DFT results

Pt₃Ni₂Ru in #38
functional: SevenNet-0 (machine-learned potential)
speed of sound (shear waves, polycrystal): 1.822 km s⁻¹
Debye temperature Θ_D from the average sound velocity: 254.9 K

BaSrCrNbO6 in F-43m
functional: DFT-PBEsol
remark: not the ground state
speed of sound (shear waves, polycrystal): 4.150 km s⁻¹
Debye temperature Θ_D from the average sound velocity: 592.4 K

InAlGa₂P₃As in #8
functional: DFT-r2SCAN
speed of sound (shear waves, polycrystal): 3.328 km s⁻¹
Debye temperature Θ_D from the average sound velocity: 391.7 K

Zn₃NiFeV in #139
functional: SevenNet-l3i5 (machine-learned potential)
speed of sound (shear waves, polycrystal): 2.285 km s⁻¹
Debye temperature Θ_D from the average sound velocity: 327.5 K

Al₈RuOs₂Fe in #6
functional: PET-OMat-S (machine-learned potential)
speed of sound (shear waves, polycrystal): 3.307 km s⁻¹
Debye temperature Θ_D from the average sound velocity: 455.9 K

Ni₆RhW in #139
functional: DFT-PBEsol
speed of sound (shear waves, polycrystal): 3.064 km s⁻¹
Debye temperature Θ_D from the average sound velocity: 453.1 K

Sn₂Co₄Fe₃Mn₅Si₂ in #121
functional: PET-OMat-S (machine-learned potential)
speed of sound (shear waves, polycrystal): 2.821 km s⁻¹
Debye temperature Θ_D from the average sound velocity: 407.2 K

Zn₆La₂SiGe in #38
functional: DFT-r2SCAN
speed of sound (shear waves, polycrystal): 2.899 km s⁻¹
Debye temperature Θ_D from the average sound velocity: 357.9 K

Ga₂ZnMg₃Au₂Ca₂ in #5
functional: DFT-PBEsol
speed of sound (shear waves, polycrystal): 2.317 km s⁻¹
Debye temperature Θ_D from the average sound velocity: 280.6 K

ordered Zn₀.₃₇₅Cd₀.₆₂₅S in #6
functional: Stillinger-Weber (force field)
speed of sound (shear waves, polycrystal): 2.754 km s⁻¹
Debye temperature Θ_D from the average sound velocity: 322.1 K

Ru₄TiSiGe₂ in #47
functional: MACE-MPA-0 (machine-learned potential)
speed of sound (shear waves, polycrystal): 3.397 km s⁻¹
Debye temperature Θ_D from the average sound velocity: 474.5 K

BaSr7Pd2Au6 in Fmm2
functional: MACE-MPA-0 (machine-learned potential)
speed of sound (shear waves, polycrystal): 1.516 km s⁻¹
Debye temperature Θ_D from the average sound velocity: 161.6 K

Rh₃Co₃Mn₂Ti₈ in #139
functional: PET-OMat-S (machine-learned potential)
speed of sound (shear waves, polycrystal): 2.816 km s⁻¹
Debye temperature Θ_D from the average sound velocity: 391.7 K

Pt₂WMoNbSi₆ in #8
functional: PET-OMAD-S (machine-learned potential)
speed of sound (shear waves, polycrystal): 2.742 km s⁻¹
Debye temperature Θ_D from the average sound velocity: 377.3 K

Rh₃Mn₂Ge in #164
functional: DFT-r2SCAN
speed of sound (shear waves, polycrystal): 3.124 km s⁻¹
Debye temperature Θ_D from the average sound velocity: 432.7 K

Bi₄Sc₂Ba₃ in #12
functional: DFT-r2SCAN
speed of sound (shear waves, polycrystal): 1.452 km s⁻¹
Debye temperature Θ_D from the average sound velocity: 141.0 K